DFT results

| Compound | Symmetry | System | Theory | Result | measured |
|---|---|---|---|---|---|
| HfV3N4 | #139 | - | PBEsol | density of states within about 0.2 eV of the Fermi level 0.831 states/eV per atom | - |
| Mg2AuN | #166 | - | WC | density of states within about 0.2 eV of the Fermi level 0.179 states/eV per atom; mean Fermi velocity 5.650 10⁵ m/s | - |
| Fr2MoOBr5 | #107 | lattice parameters set to Fr2MoOCl5 values | HSE06 | mean distance to the nearest neighbour 2.639 Å; mean distance from the Br site to its first shell of neighbours 2.586 Å | - |
| cinnabar (HgS) | P3221 | - | PET-MAD-S 1.6+D3(BJ) (machine-learned potential) | formation energy -0.31 eV per atom | formation enthalpy = -58.2 kJ/mol, or -0.302 eV/atom (α (cinnabar), 298 K) |
| WMo2Cr | Imm2 | - | r²SCAN | volume 14.7 Å³ per atom | - |
| Sn5C2Ge3 | R3m | at 4 GPa | r2SCAN+SOC | volume 22.3 Å³ per atom | - |
| CaPbWO6 | P312 | - | PET-MAD-S 1.6 (machine-learned potential) | elastic constant C44 35.79 GPa; Poisson's ratio (Hill average) 0.327; longitudinal speed of sound in a polycrystal 4.656 km/s; transverse speed of sound in a polycrystal 2.362 km/s; elastic Debye temperature 327.6 K | - |
| Ba2Br5 | #72 | -0.75% (001) biaxial strain | r2SCAN+SOC | density of states within about 0.4 eV of the Fermi level 0.224 states/eV per atom | - |
| Ca2RhNi2 | #71 | - | PBEsol | resistivity at 300 K 13.5 μΩ cm | - |
| CdZnS2 | P3m1 | - | evGW@r2SCAN | calculated smallest direct gap 2.949 eV | - |
| Cs2AgBiBr6 double perovskite | - | +1% (001) biaxial strain | PET-OMat-S (machine-learned potential) | volume 38.2 Å³ per atom | - |
| LiCa2PSe | #123 | - | PBEsol | mean electron effective mass 0.19 electron masses | - |